Ge(100)-(2×1) with two H atoms per dimer, one at each end, surface Ge atom (bonded to 3 Ge, and to Si of the adsorbate; 0.1 Å above the adsorbate-free surface's top heavy atom) beside the adsorbed product of the step Ge-H* + SiMe3(NMe2) → Ge-SiMe3* + HNMe2, coverage 0.78 per nm²
functional: PBEsol ΔSCF on r²SCAN+rVV10 geometries
remark: its lab check passed, but had no case like this; a 3p hole stands in for the 3d one; the product may have lower forms
Ge 3d5/2 BE (vs. E_vac of the adsorbate-free surface, one-point calibration to experiment): 33.56 eV
Ge 3d5/2 BE shift from the substrate signal: -0.15 eV

bare Si0.5Ge0.5(100), with buckled dimers (p(2×2))
functional: PBEsol ΔSCF on r²SCAN+rVV10 geometries
remark: one random arrangement of the alloy; a 3p hole stands in for the 3d one
EB(Ge 3d5/2) (interior site ~4 Å deep, E_vac = 0, calibrated to one experimental line): 33.93 eV